DFT results

harmonic transition-state theory on RPBE//rev-vdW-DF2 gives the reaction Ru(C6H6)(tmm)* → Ru(C6H6)* + tmm* on Ru(0001) precovered with 7.5 NH per nm² (1.59 nm² cell, tmm: trimethylenemethane) (remark: the layer has a lower arrangement that the search missed; the barrier may be too high, as the path starts above the reactants' lowest state; may be too fast, as any rise to the separated fragments isn't counted; the reactant is unbound in this method, so this means little) a log10 of the forward rate constant in s⁻¹ (200 °C) of -11.2, a log10 of the forward rate constant in s⁻¹ (300 °C) of -7.1 and a log10 of the forward rate constant in s⁻¹ (400 °C) of -4.3.
harmonic transition-state theory on r²SCAN+rVV10//rev-vdW-DF2 gives the elementary step CH2C(O)CHCO* + * → CHC(O)CHCO* + H* on Rh(100) (remark: the same calculation in rev-vdW-DF2 missed its lab check on barriers) a log10 of the forward rate constant in s⁻¹ (200 °C) of 3.9, a log10 of the forward rate constant in s⁻¹ (300 °C) of 5.6, a log10 of the forward rate constant in s⁻¹ (400 °C) of 6.7 and a log10 of the backward rate constant in s⁻¹ (300 °C, per site at unit coverages) of 7.2.
harmonic transition-state theory on RPBE//rev-vdW-DF2 gives the elementary step H2O2* → OOH* + H* on PF3-covered Ir(111) with 2.9 preadsorbed PF3 per nm² (1.03 nm² of surface per periodic cell) (remark: may be too fast, as any rise to the separated fragments isn't counted; a reactant or product has no intact minimum; further bonds break past the saddle) a log10 of the forward rate constant in s⁻¹ (200 °C) of 6.1, a log10 of the forward rate constant in s⁻¹ (300 °C) of 7.3 and a log10 of the forward rate constant in s⁻¹ (400 °C) of 8.1.
harmonic transition-state theory on r²SCAN+rVV10//rev-vdW-DF2 gives H abstraction from adsorbed Mo((CH3)3CN)2(N(CH3)2)2, giving Mo((CH3)3CN)2(CH3NCH2)(N(CH3)2)* and H*, on Mo(110) at a CO precoverage of 9.1 nm⁻² (1.75 nm² of surface per periodic cell) (remark: the same calculation in rev-vdW-DF2 missed its lab check on clean surfaces' barriers; may be too fast, as any rise to the separated fragments isn't counted) a log10 of the forward rate constant in s⁻¹ (200 °C) of 8.7, a log10 of the forward rate constant in s⁻¹ (300 °C) of 9.5 and a log10 of the forward rate constant in s⁻¹ (400 °C) of 10.1.